DFT results

Within TASK on r²SCAN+rVV10 geometries, 2H-WS₂ (space group P63/mmc) with Cl replacing 2.08% of the S atoms (7.7×10²⁰ cm⁻³) (bulk layered crystal, periodic neutral dopants, undoped r2SCAN+rVV10 lattice, site symmetry 3m, no SOC) (remark: not checked against measurements; another form is close in energy, and other methods may prefer it; its carriers are neither clearly free nor bound) is found to have an energy of the conduction valley at 0.25 of the way from K to H relative to the band edge (undoped host) of 0.022 eV.
Within LAK on r²SCAN+rVV10 geometries, 2H-WSe2 (P63/mmc) with Br on 1.56% of the Se sites (5.0×10²⁰ cm⁻³) (bulk layered crystal, periodic array of neutral dopants, at the undoped r2SCAN+rVV10 lattice, no spin-orbit coupling) (remark: not checked against measurements) is found to have an energy of the conduction valley at 0.25 of the way from K to H relative to the band edge (undoped host) of 0.263 eV, a change on doping in the energy of the conduction valley at 0.25 of the way from K to H relative to the band edge of 0.063 eV, a depth of the valence valley at K below the valence band edge (undoped host) of 0.223 eV and a change on doping in the depth of the valence valley at K below the valence band edge of -0.010 eV.
Within LAK on r²SCAN+rVV10 geometries, 2H-WS₂ (space group P63/mmc) with Os replacing 4.17% of the W atoms (7.7×10²⁰ cm⁻³) (no SOC, bulk layered, periodic neutral dopants at the undoped r2SCAN+rVV10 lattice constants, mm2 site) (remark: not checked against measurements) is found to have an energy of the conduction valley at 0.25 of the way from K to H relative to the band edge (undoped host) of 0.163 eV and a change on doping in the energy of the conduction valley at 0.25 of the way from K to H relative to the band edge of 0.037 eV.